Au2CuSn (space group P-6m2); rev-vdW-DF2; calculated band gap 0.00 eV
Co1 Pd3 Si8 (space group Cmmm), in the CoNi3Si8 lattice; LAK; calculated band gap 0.00 eV